compound & space group & system & method & remark & m$_{e}$* [m_e] \\
\hline
Co$_{2}$Zr$_{2}$PSb & R3m & - & DFT-PBEsol & - & 2.11 \\
Mg$_{5}$S$_{4}$Se & Cm & - & WC & - & 0.23 \\
Hf$_{2}$SrBaO$_{6}$ & P4/mmm & - & DFT-r2SCAN & - & 0.48 \\
B$_{6}$N$_{5}$P & Cm & +2% (010) biaxial strain, out-of-plane dimension fixed & DFT-r2SCAN & - & 0.47 \\
Li4Br3Cl & Pm-3m & +2.25% shear strain between [001] and [110] & DFT-PBEsol & - & 0.37 \\
InSc$_{2}$Y$_{3}$N$_{6}$ & Cm & -2.25% (010) biaxial strain, out-of-plane dimension fixed & DFT-PBEsol & - & 0.32 \\
InSc$_{2}$N$_{3}$ & Immm & under uniaxial strain of -2% in the [010] direction & DFT (LDA) & - & 0.41 \\
Sr$_{4}$Cl$_{5}$F$_{3}$ & P$\bar{4}$3m & lattice fixed to that of Ca$_{4}$Cl$_{5}$F$_{3}$ & DFT-r2SCAN & - & 0.80 \\
InCsO$_{2}$ & P6$_{3}$/mmc & pressurized to 4 GPa & WC & - & 0.29 \\
sillimanite (Al$_{2}$SiO$_{5}$) & - & under uniaxial strain of -1% in the [001] direction & DFT-PBEsol & - & 0.42 \\
GaSBr & - & atomically thin sheet, strained +1% along both in-plane axes & PBEsol+SOC & doubtful & 0.32 \\
ZrSi$_{2}$O$_{6}$ & C2 & - & AM05 & - & 0.81 \\
TaInO$_{4}$ & Cmmm & lattice fixed to that of InVO$_{4}$ & DFT-PBEsol & - & 0.73 \\
ZrHfPb$_{2}$O$_{6}$ & R3m & under uniaxial strain of +1% in the [11$\bar{2}$0] direction & DFT-PBEsol & - & 0.35 \\
Zn$_{2}$SO & Cm & [001], [100] shear strain component = +1.5% & WC & - & 0.16 \\
NaLaZr2O6 & I-42m & - & DFT-PBE & doubtful & 1.22 \\
LuRbTe2 & I4/mcm & - & mBJ & - & 0.91 \\
ScInTiSiO7 & P1 & on the lattice of ScInGeSiO7 & DFT-PBEsol & - & 0.82 \\
GeSi$_{6}$ & R3m & +2% (0001) biaxial strain, out-of-plane dimension fixed & GFN1-xTB (tight binding) & - & 0.38 \\
HfGeO$_{4}$ & P$\bar{4}$m2 & - & DFT (LDA) & - & 0.24 \\
SnSi$_{6}$C$_{7}$ & R3m & under biaxial strain of +2% in the (0001) plane & DFT-r2SCAN & - & 0.39 \\
Al$_{4}$SiO$_{8}$ & C2/m & pressurized to 1.5 GPa & rev-vdW-DF2 & - & 0.41 \\
Pb3HfSn2O9 & Cmmm & - & DFT-PBE & doubtful & 0.31 \\
Ca2BiNbO6 & Pmm2 & - & rVV10 & - & 2.06 \\